Calculated properties

compound	space group	case	theory	remark	result	measured
orthorhombic CaLa₂Ni₂ intermetallic	No. 65	(110) slab, 12.1 Å slab	DFT (PBEsol)	-	computed band gap 0.0 eV	-
monoclinic cadmium mercury zinc telluride (CdHgZn₂Te₄)	No. 8	(010) slab, 8.8 Å slab	r2SCAN meta-GGA	-	surface energy γ 0.2 J/m^2	-
tetragonal Pd₄CuIn₃ intermetallic	No. 123	Pt substitutional on Pd (8-fold site), 1/16 substitution	PET-OMat-S (machine-learned potential)	-	substitution energy 0.1 eV	-
monoclinic cesium zinc arsenide (CsZnAs)	No. 12	(010) slab, 10.4 Å slab	r2SCAN+SOC	-	computed Eg^dir 1.491 eV	-
Ti3ZnAl	Cmcm	(001) surface, 7.8 Å film	r2SCAN meta-GGA	-	computed band gap 0.0 eV	-
tetragonal Ti₂Al₃ intermetallic	No. 83	(110) slab, 13.3 Å slab	HSEsol	-	E_vac − EF 3.8 eV	-
monoclinic FeGeSc₂Si	No. 12	-	DFT (PBEsol)	-	bulk modulus 124 GPa	-
SrPtGe3	I4mm	(100) surface, 4.5 Å film	rVV10	doubtful	density of states N(E) averaged over approximately EF ± 0.2 eV 0.688 states/eV per atom	-
B2 RuV (110) surface	No. 221	8.4 Å slab	HSE12s	-	computed band gap 0.0 eV	bulk RuV (CsCl type, Pm-3m): band gap 0 eV (a metal, no gap)
trigonal silver aluminum sulfide (AgAlS₂)	No. 156	Pt substitutional on Al, 1/9 substitution	r2SCAN+rVV10	-	net μ_spin per cell 1 μB; largest local magnetic moment (spin contribution) 0.406 μB	-
orthorhombic Mn₃FeCo₄ intermetallic	No. 25	-	DFT-LDA	doubtful: it includes the strain energy of another functional's geometry	mixing enthalpy with respect to Pmm2 Mn₃Fe₅ and Pmm2 Mn₃Co₅ -9.994 meV per atom	-
tetragonal V₃Mn₂Fe intermetallic	No. 123	-	r2SCAN meta-GGA	doubtful	total magnetic moment per atom 0.2 μB per atom	-